{"formula": "KScC2O6", "sg": "R-3", "xc": "DFT (r2SCAN)", "electron effective mass [electron masses]": 1.20}
{"formula": "Ag₂Al₂SeS₃", "sg": "C2, monoclinic", "xc": "HSEsol", "electron effective mass [electron masses]": 0.22}
{"formula": "Ca₂GaO₃Br", "sg": "P4/nmm, tetragonal", "case": "under 9 GPa pressure", "xc": "DFT (r2SCAN)", "electron effective mass [electron masses]": 0.60}
{"formula": "Ga₂SeTe₂", "sg": "Imm2, orthorhombic", "case": "under uniaxial strain of +1.5% in the [100] direction", "xc": "TASK", "remark": "doubtful", "electron effective mass [electron masses]": 0.22}
{"formula": "trigonal Se", "sg": "P3₁21, trigonal", "case": "under uniaxial strain of +1.5% in the [11-20] direction", "xc": "r2SCAN+D3(BJ)", "electron effective mass [electron masses]": 0.23}
{"formula": "WMoS3Te", "case": "sheet, +1.6% biaxial strain in its plane", "xc": "DFT (r2SCAN)", "electron effective mass [electron masses]": 0.39}
{"formula": "Cu₆SnMoS₈", "sg": "F-43m, cubic", "case": "under 8 GPa pressure", "xc": "GLLB-SC", "electron effective mass [electron masses]": 2.45}
{"formula": "cubic YOH", "sg": "F-43m", "xc": "hybrid DFT (HSE06)", "electron effective mass [electron masses]": 0.61}
{"formula": "Ba₂Sr₄N₃H₃", "sg": "C2/m, monoclinic", "case": "+1.5% isotropic strain within the (010) plane", "xc": "HSE03", "electron effective mass [electron masses]": 0.60}
{"formula": "Cu₂Ga₂SiGeSe₈", "sg": "C2, monoclinic", "xc": "DFT (PBEsol)", "electron effective mass [electron masses]": 0.18}
{"formula": "Al₂Se₃S₂", "sg": "Cm, monoclinic", "xc": "r2SCAN+D3(BJ)", "electron effective mass [electron masses]": 0.31}
{"formula": "SrWO₄", "sg": "P2/c, monoclinic", "case": "under uniaxial strain of +3% in the [001] direction, other dimensions fixed", "xc": "mBEEF", "remark": "doubtful", "electron effective mass [electron masses]": 5.57}